Simulation summary

r2SCAN predicts that a Ga atom (bonded to 4 O; 3.75 Å from the defect) at an O vacancy (charge +2; the missing O was bonded to 3 In and 1 Zn; nearest metals Zn at 2.1 Å, In at 2.3 Å, In at 2.4 Å, In at 2.6 Å and Ga at 3.8 Å) in amorphous InGaZnO_x (In/Ga/Zn molar ratio 3/1/1) (remark: such values missed their lab check; a learned potential made the glass) has a ⁷¹Ga quadrupolar coupling constant C_Q of 30.8 MHz and an asymmetry parameter η of the electric field gradient tensor of 0.37.
LAK on r2SCAN geometries gives a Ga atom (bonded to 5 O; to 4 O without the defect; 3.95 Å from the defect) at an O vacancy holding one H (charge +1; as H on metal; the missing O was bonded to 3 In and 1 Ga; nearest metals In at 2.1 Å, In at 2.3 Å, In at 2.3 Å, Ga at 2.4 Å and Ga at 3.7 Å) in amorphous In-Ga-Zn oxide (In:Ga:Zn = 3:2:1) (remark: such values missed their lab check; a learned potential made the glass) a ⁷¹Ga quadrupolar coupling constant C_Q of -8.0 MHz.
LAK on r2SCAN geometries gives a Ga atom (bonded to 4 O; 2.73 Å from the defect) at an O vacancy (charge +2; the missing O was bonded to 1 In, 1 Ga and 2 Zn; nearest metals Zn at 2.6 Å, In at 2.6 Å, Ga at 2.7 Å, Zn at 2.8 Å and Ga at 3.2 Å) in amorphous InGaZnO_x (In/Ga/Zn molar ratio 1/1/4) (remark: such values missed their lab check; a learned potential made the glass) a ⁷¹Ga quadrupolar coupling constant C_Q of 17.8 MHz.
LAK on r2SCAN geometries predicts that a Ga atom (bonded to 4 O; 3.83 Å from the defect) at an O vacancy with one H 3.4 Å away (charge -1; as H on metal; the missing O was bonded to 2 Ga and 2 Zn; the metals nearest to the vacant site are Zn at 1.3 Å, Zn at 1.6 Å, Ga at 2.3 Å, In at 2.8 Å and Ga at 3.2 Å) in InGaZnO4 quenched into the amorphous state at 3 K ps⁻¹ (remark: such values missed their lab check; a learned potential made the glass; it may ionize in a larger cell; metals trap two of the electrons, and in HSE06 such forms are almost never as stable as charge +1; the sign means little, as η is near 1) has a ⁷¹Ga quadrupolar coupling constant C_Q of 18.0 MHz.